Simulation summary

r2SCAN+rVV10 gives Rb$_{2}$Ge$_{2}$Se$_{5}$ (C2/c, no. 15) (temperature: 300) a largest principal value of the r2SCAN BTE lattice thermal conductivity tensor at 300 K of 0.32 W m⁻¹ K⁻¹, a κ$_{L}$ (avg., isotopically pure, 300 K, r2SCAN-BTE) of 0.26 W m⁻¹ K⁻¹, a four-phonon contribution to the total scattering rate of heat-carrying phonons at 300 K (BTE, r2SCAN) of 23 %, a phonon mean free path at which the normalized cumulative κ$_{L}$ reaches 0.5 (BTE with r2SCAN, T = 300 K) of 4.7 nm, a phononic thermal conductivity κ$_{ph}$ parallel to the crystallographic a axis at 300 K from the BTE at the r2SCAN level of 0.28 W m⁻¹ K⁻¹ and a phonon thermal conductivity along b at 300 K from r²SCAN Boltzmann transport calculations of 0.24 W m⁻¹ K⁻¹. r2SCAN meta-GGA gives Sr$_{2}$UO$_{5}$ (P2$_{1}$/c, no. 14) (temperature: 300) a largest principal value of the r2SCAN BTE lattice thermal conductivity tensor at 300 K of 2.07 W m⁻¹ K⁻¹, a κ$_{L}$ (avg., isotopically pure, 300 K, r2SCAN-BTE) of 1.86 W m⁻¹ K⁻¹, a four-phonon contribution to the total scattering rate of heat-carrying phonons at 300 K (BTE, r2SCAN) of 16 % and a phonon mean free path at which the normalized cumulative κ$_{L}$ reaches 0.5 (BTE with r2SCAN, T = 300 K) of 21.4 nm. r2SCAN+rVV10 predicts that BaCdAsF (P4/nmm) (temperature: 300) has a largest principal value of the r2SCAN BTE lattice thermal conductivity tensor at 300 K of 4.10 W m⁻¹ K⁻¹, a lattice thermal conductivity along the least conductive direction at 300 K (dispersion-corrected r2SCAN) of 2.58 W m⁻¹ K⁻¹, a lattice thermal conductivity anisotropy κ$_{max}$/κ$_{min}$ at 300 K (dispersion-corrected r2SCAN) of 1.6, a κ$_{L}$ (avg., isotopically pure, 300 K, r2SCAN-BTE) of 3.61 W m⁻¹ K⁻¹, a mode-averaged phonon linewidth normalized by frequency at 300 K in r2SCAN with van der Waals corrections of 2.3 % and a fraction of the phonon thermal conductivity carried by interband tunneling at 300 K (r2SCAN BTE) of 3 %. r2SCAN meta-GGA gives Cd3UO6 (P21/c) (temperature: 300) a largest principal value of the r2SCAN BTE lattice thermal conductivity tensor at 300 K of 1.76 W m⁻¹ K⁻¹, a lowest principal lattice thermal conductivity at 300 K from the phonon Boltzmann equation with r2SCAN force constants of 1.34 W m⁻¹ K⁻¹, a ratio of maximum to minimum directional lattice thermal conductivity at 300 K from the Boltzmann transport equation with the r2SCAN functional of 1.32, a κ$_{L}$ (avg., isotopically pure, 300 K, r2SCAN-BTE) of 1.59 W m⁻¹ K⁻¹, a mean relative phonon linewidth at 300 K (r2SCAN) of 6.3 % and a proportion of the phonon thermal conductivity due to interband tunnelling at 300 K in r2SCAN of 36 %. r2SCAN+rVV10 predicts that cotunnite-type SrCl$_{2}$ (temperature: 300) has a largest principal value of the r2SCAN BTE lattice thermal conductivity tensor at 300 K of 1.00 W m⁻¹ K⁻¹, a lowest principal lattice thermal conductivity at 300 K from the phonon Boltzmann equation with r2SCAN force constants of 0.94 W m⁻¹ K⁻¹, a ratio of maximum to minimum directional lattice thermal conductivity at 300 K from the Boltzmann transport equation with the r2SCAN functional of 1.07, a κ$_{L}$ (avg., isotopically pure, 300 K, r2SCAN-BTE) of 0.98 W m⁻¹ K⁻¹, a mode-averaged phonon linewidth normalized by frequency at 300 K in r2SCAN with van der Waals corrections of 5.4 % and a coherence fraction κ$_{C}$/(κ$_{P}$ + κ$_{C}$) at 300 K in vdW-corrected r2SCAN of 26 %. r2SCAN meta-GGA predicts that ZrCuSiAs-type LaZnAsO (P4/nmm) (temperature: 300) has a largest principal value of the r2SCAN BTE lattice thermal conductivity tensor at 300 K of 7.40 W m⁻¹ K⁻¹, a minimum over directions of the r2SCAN lattice thermal conductivity (LTC) at 300 K of 3.06 W m⁻¹ K⁻¹, a lattice thermal conductivity anisotropy κ$_{max}$/κ$_{min}$ at 300 K (r2SCAN) of 2.4, a κ$_{L}$ (avg., isotopically pure, 300 K, r2SCAN-BTE) of 6.00 W m⁻¹ K⁻¹, a mean relative phonon linewidth at 300 K (r2SCAN) of 2.0 % and a fraction of the phonon thermal conductivity carried by interband tunneling at 300 K (r2SCAN BTE) of 2 %. r2SCAN meta-GGA gives wolframite-type ScTaO$_{4}$ (P2/c, no. 13) (temperature: 300) a largest principal value of the r2SCAN BTE lattice thermal conductivity tensor at 300 K of 12.03 W m⁻¹ K⁻¹, a κ$_{L}$ (avg., isotopically pure, 300 K, r2SCAN-BTE) of 9.54 W m⁻¹ K⁻¹, a four-phonon contribution to the total scattering rate of heat-carrying phonons at 300 K (BTE, r2SCAN) of 3 % and a phonon mean free path at which the normalized cumulative κ$_{L}$ reaches 0.5 (BTE with r2SCAN, T = 300 K) of 43.3 nm. r2SCAN meta-GGA predicts that NaIrS$_{2}$ (P$\bar{3}$m1, no. 164) has a largest principal value of the r2SCAN BTE lattice thermal conductivity tensor at 300 K of 22.01 W m⁻¹ K⁻¹, a phonon mean free path at which the normalized cumulative κ$_{L}$ reaches 0.5 (BTE with r2SCAN, T = 300 K) of 63.6 nm, a κ$_{L}$ (avg., isotopically pure, 300 K, r2SCAN-BTE) of 15.64 W m⁻¹ K⁻¹ and a four-phonon contribution to the total scattering rate of heat-carrying phonons at 300 K (BTE, r2SCAN) of 8 %. r2SCAN meta-GGA predicts that KGaO2 (Pna21) (temperature: 300) has a largest principal value of the r2SCAN BTE lattice thermal conductivity tensor at 300 K of 2.37 W m⁻¹ K⁻¹, a κ$_{L}$ (avg., isotopically pure, 300 K, r2SCAN-BTE) of 1.88 W m⁻¹ K⁻¹, a four-phonon contribution to the total scattering rate of heat-carrying phonons at 300 K (BTE, r2SCAN) of 21 % and a phonon mean free path at which the normalized cumulative κ$_{L}$ reaches 0.5 (BTE with r2SCAN, T = 300 K) of 10.9 nm. r2SCAN+rVV10 predicts that NbSeCl (P$\bar{3}$m1, no. 164) (temperature: 300) has a largest principal value of the r2SCAN BTE lattice thermal conductivity tensor at 300 K of 41.47 W m⁻¹ K⁻¹, a κ$_{L}$ (avg., isotopically pure, 300 K, r2SCAN-BTE) of 29.69 W m⁻¹ K⁻¹, a four-phonon contribution to the total scattering rate of heat-carrying phonons at 300 K (BTE, r2SCAN) of 3 % and a phonon mean free path at which the normalized cumulative κ$_{L}$ reaches 0.5 (BTE with r2SCAN, T = 300 K) of 75.0 nm. r2SCAN meta-GGA predicts that SrLaBr5 (P21/c) (temperature: 300) has a largest principal value of the r2SCAN BTE lattice thermal conductivity tensor at 300 K of 0.62 W m⁻¹ K⁻¹, a κ$_{L}$ (avg., isotopically pure, 300 K, r2SCAN-BTE) of 0.56 W m⁻¹ K⁻¹, a four-phonon contribution to the total scattering rate of heat-carrying phonons at 300 K (BTE, r2SCAN) of 13 % and a phonon mean free path at which the normalized cumulative κ$_{L}$ reaches 0.5 (BTE with r2SCAN, T = 300 K) of 10.6 nm. r2SCAN meta-GGA predicts that CaTm2S4 (Pnma) has a largest principal value of the r2SCAN BTE lattice thermal conductivity tensor at 300 K of 5.30 W m⁻¹ K⁻¹, a phonon mean free path at which the normalized cumulative κ$_{L}$ reaches 0.5 (BTE with r2SCAN, T = 300 K) of 46.9 nm, a κ$_{L}$ (avg., isotopically pure, 300 K, r2SCAN-BTE) of 3.65 W m⁻¹ K⁻¹ and a four-phonon contribution to the total scattering rate of heat-carrying phonons at 300 K (BTE, r2SCAN) of 4 %.